* PdNpCl6 [C2/m]: r2SCAN+rVV10 nearest neighbours (Pd–Cl) 2.34 Å, nearest neighbours (Np–Cl) 2.51 Å
* ErAlTeO6 [#163]: r2SCAN nearest neighbours (Al–O) 1.91 Å, nearest neighbours (Te–O) 1.92 Å, nearest neighbours (Er–O) 2.27 Å
* Mg2Pd2Si3 [#12]: r2SCAN nearest neighbours (Si–Si) 2.41 Å, nearest neighbours (Pd–Si) 2.45 Å, nearest neighbours (Mg–Pd) 2.73 Å
* CaBiRhO6 [#163]: r2SCAN nearest neighbours (Rh–O) 1.94 Å, nearest neighbours (Bi–O) 2.13 Å, nearest neighbours (Ca–O) 2.38 Å
* ScMn4B4 [#86]: r2SCAN nearest neighbours (B–B) 1.71 Å, nearest neighbours (Mn–B) 2.02 Å, nearest neighbours (Sc–B) 2.60 Å
* Sn3(PO4)2 [P21/c]: r2SCAN nearest neighbours (P–O) 1.53 Å, nearest neighbours (Sn–O) 2.09 Å
* K2InVCl6 [#2]: r2SCAN+U+rVV10 nearest neighbours (V–Cl) 2.35 Å, nearest neighbours (In–Cl) 2.97 Å, nearest neighbours (K–Cl) 3.13 Å
* Ti2Ge [#189]: r2SCAN nearest neighbours (Ti–Ge) 2.51 Å
* C6Br2F4 [P21/c]: r2SCAN+rVV10 nearest neighbours (C–F) 1.33 Å, nearest neighbours (C–C) 1.39 Å, nearest neighbours (C–Br) 1.87 Å
* Mg8ZnIn2 [#71]: r2SCAN nearest neighbours (Mg–Zn) 2.67 Å, nearest neighbours (Mg–In) 3.00 Å, nearest neighbours (Mg–Mg) 3.07 Å
* Tm6Co2Ga [#71]: r2SCAN nearest neighbours (Co–Co) 2.20 Å, nearest neighbours (Tm–Co) 2.65 Å, nearest neighbours (Tm–Ga) 2.95 Å
* Ti2ON2 [#1]: r2SCAN nearest neighbours (Ti–N) 1.92 Å, nearest neighbours (Ti–O) 1.99 Å
* YMg5Sn6 [#12]: r2SCAN nearest neighbours (Mg–Sn) 2.98 Å, nearest neighbours (Y–Sn) 3.13 Å
* CsRbPuO3 [#15]: r2SCAN nearest neighbours (Pu–O) 2.06 Å, nearest neighbours (Cs–O) 2.84 Å, nearest neighbours (Rb–O) 3.08 Å
* C30H28S2 [#2]: r2SCAN+rVV10 nearest neighbours (C–H) 1.08 Å, nearest neighbours (C–C) 1.22 Å, nearest neighbours (C–S) 1.72 Å
* Mg2BeBr6 [C2/c]: r2SCAN+rVV10 nearest neighbours (Be–Br) 2.19 Å, nearest neighbours (Mg–Br) 2.49 Å
* Ta4Nb3Mo [#123]: r2SCAN nearest neighbours (Ta–Mo) 2.79 Å, nearest neighbours (Ta–Nb) 2.84 Å
* BaGa [#166]: r2SCAN+rVV10 nearest neighbours (Ga–Ga) 2.55 Å, nearest neighbours (Ba–Ga) 3.49 Å
* La3Mg2SbO9 [#14]: r2SCAN nearest neighbours (Sb–O) 1.98 Å, nearest neighbours (Mg–O) 2.01 Å, nearest neighbours (La–O) 2.31 Å
* La3Fe2Ga9 [Immm]: r2SCAN nearest neighbours (Fe–Ga) 2.51 Å, nearest neighbours (Ga–Ga) 2.61 Å, nearest neighbours (La–Ga) 3.17 Å
* Mg3HfNi8 [#160]: r2SCAN nearest neighbours (Ni–Ni) 2.37 Å, nearest neighbours (Mg–Ni) 2.75 Å, nearest neighbours (Hf–Ni) 2.78 Å
* PmBr2Cl [Cmcm]: r2SCAN+rVV10 nearest neighbours (Pm–Cl) 2.74 Å, nearest neighbours (Pm–Br) 3.00 Å
* Sc3RuZn2 [P4/mmm]: r2SCAN nearest neighbours (Sc–Ru) 2.77 Å, nearest neighbours (Sc–Zn) 2.89 Å
* NaPbCu2Cl6 [#1]: r2SCAN+U+rVV10 nearest neighbours (Cu–Cl) 2.31 Å, nearest neighbours (Na–Cl) 2.77 Å, nearest neighbours (Pb–Cl) 2.89 Å
* Sr6Au2N3Cl [#164]: r2SCAN nearest neighbours (Sr–N) 2.60 Å, nearest neighbours (Sr–Cl) 3.13 Å, nearest neighbours (Sr–Au) 3.26 Å
* SrAg3F6 [Cmmm]: r2SCAN nearest neighbours (Ag–F) 2.10 Å, nearest neighbours (Sr–F) 2.45 Å
* Ba2SrTe3 [#71]: r2SCAN+rVV10 nearest neighbours (Sr–Te) 3.37 Å, nearest neighbours (Ba–Te) 3.46 Å
* CaScFe2Si2C [#8]: r2SCAN nearest neighbours (Fe–C) 1.77 Å, nearest neighbours (Fe–Si) 2.26 Å, nearest neighbours (Sc–C) 2.42 Å, nearest neighbours (Ca–C) 2.61 Å
* CsNpCl6 [R-3m]: r2SCAN+rVV10 nearest neighbours (Np–Cl) 2.51 Å, nearest neighbours (Cs–Cl) 3.88 Å
* Ba3Sr7In4 [C2/m]: r2SCAN nearest neighbours (Sr–In) 3.43 Å, nearest neighbours (Ba–In) 3.73 Å
* VNi6Al3 [#11]: r2SCAN nearest neighbours (Ni–Al) 2.41 Å, nearest neighbours (Ni–Ni) 2.46 Å, nearest neighbours (V–Ni) 2.48 Å
* Rb4Ce3S8 [#166]: r2SCAN+rVV10 nearest neighbours (Ce–S) 2.73 Å, nearest neighbours (Rb–S) 3.11 Å